crystal & space group & theory & result & experimental value \\
\hline
ScZr₄Pd₅ intermetallic & P4/mmm, #123 & DFT (r2SCAN) & reflectivity (450 nm) 28 %; reflectivity (550 nm) 55 %; reflectivity (633 nm) 71 %; reflectivity (650 nm) 73 % & - \\
cinnabar (HgS) & - & r2SCAN+rVV10 & me* in the ab plane 0.69 m_0; electron effective mass along c 0.36 m_0 & HgS (sphalerite, F-43m): electron mass = 0.045 m_e \\
cesium uranium neptunium selenide Cs₂U₂NpSe₆ & C2/m, #12 & r2SCAN+rVV10 & heat of formation -1.69 eV/atom & - \\
potassium scandium gallium bromide K₂ScGaBr₆ & R3̄, #148 & r2SCAN+rVV10 shifted to the HSE06 gap & no(589 nm) 2.02; refractive index n in the crystallographic c direction at λ = 589 nm 1.98 & - \\
Pd8BBi2 & C2/m & DFT (r2SCAN) & D_calc 11.6 g/cm^3 & - \\
magnesium zirconium niobium nitride Mg₃Zr₂NbN₆ & C2/m, #12 & DFT (r2SCAN) & real part of the dielectric constant at a wavelength of 633 nm 6.0; imaginary part of the relative permittivity at 633 nm 0.45 & - \\
BiSb₂Te₃ & P3̄m1, #164 & r2SCAN+rVV10 & bare plasma frequency ωpl 0.37 eV; √⟨v_F²⟩ 3.40 ×10⁵ m/s; smallest intraband plasma frequency 0.22 eV; ħω_p (max) 0.42 eV & - \\
YSc₂Pd₄Al intermetallic & R3̄m, #166 & DFT (r2SCAN) & (ρλ)_max (worst transport axis) 17.6 ×10⁻¹⁶ Ω m² & - \\
C8H16F4O2Te & P-1 & r2SCAN+rVV10 & energy above the ground-state hull 155 meV per atom; cohesive energy (E_coh) 4.16 eV/atom; D_calc 2.13 g/cm^3; spin-orbit-corrected formation energy per atom -0.586 eV/atom & - \\
YGaTe2 & R-3m & r2SCAN+rVV10 & Te 5p orbital occupancy per atom 4.5; centre of gravity of the occupied Te 5p states with respect to the Fermi energy -3.47 eV & - \\
barium rhodium silicide BaRh₁₂Si₆ & R3̄m, #166 & DFT (r2SCAN) & Ba 5d partial density of states at the Fermi level per eV per Ba atom 0.19; Rh 4d partial density of states at the Fermi level per eV per Rh atom 0.67; Si 3p partial density of states at the Fermi level per eV per Si atom 0.099 & - \\
CsV3O6(TeO3)2 & P63 & DFT (r2SCAN) & Te 5p orbital occupancy per atom 1.8; normalized first moment of the occupied Te 5p projected density of states about the VBM -4.07 eV; O 2p orbital occupancy per atom 4.8; normalized first moment of the occupied O 2p projected density of states about the VBM -2.41 eV & - \\
barium neodymium iron oxide BaNdFe₂O₅ & Pmma, #51 & r2SCAN+U shifted to the HSE06 gap & refractive index in the long-wavelength limit 2.18; optical dielectric constant 4.73; real refractive index (589 nm) 2.28; long-wavelength refractive-index anisotropy 0.030; birefringence (λ = 589 nm) 0.051; energy at which direct absorption first reaches 1 per micrometre 2.40 eV & - \\
barium cerium iron oxide Ba₃CeFe₂O₈ & P3̄m1, #164 & r2SCAN+U shifted to the HSE06 gap & energy at which direct absorption first reaches 1 per micrometre 3.79 eV; calculated optical absorption onset relative to Eg 0.31 eV; energy at which direct absorption first reaches 10 per micrometre 4.25 eV; direct contribution to the absorption coefficient at 589 nm 0.00 per μm; η_max of an ideal 0.5 μm thick solar cell (direct transitions only) 0.5 % & - \\
barium silver tantalum oxide BaAg₂Ta₂O₇ & I4/mmm, #139 & DFT (r2SCAN) & Ta-site Vzz -3.11 ×10²¹ V/m²; Ta quadrupolar asymmetry parameter ηQ 0.00; size of the Ta NMR quadrupolar coupling CQ 239 MHz; frequency of the uppermost Ta NQR line 51.1 MHz & - \\
barium platinum gold antimonide BaPtAuSb₂ & P2₁/m, #11 & r2SCAN+rVV10 & Ba-site Vzz 3.18 ×10²¹ V/m²; Ba quadrupolar asymmetry parameter ηQ 0.81; size of the Ba NMR quadrupolar coupling CQ 18.1 MHz; frequency of the uppermost Ba NQR line 10.0 MHz & - \\